When Pb substituting for Cu in BaCu2GeSe4 (space group P3121) (1 in 6) is calculated with r²SCAN, the substitution energy is 0.79 eV. When the (110) surface of Pd5Ge (space group C2/m) (8.9 Å film) is calculated with SOGGA, the work function is 5.01 eV. We ran HSE06 on the RhMo$_4$V$_5$ (1 0 1) surface (space group P4/mmm) (d$_{slab}$ = 5.9 Å) and found that its calculated band gap is 0.00 eV. When the (100) surface of LaPdGe2Si (space group I4mm) (4.4 Å film) is calculated with HSE06, the calculated band gap is 0.00 eV.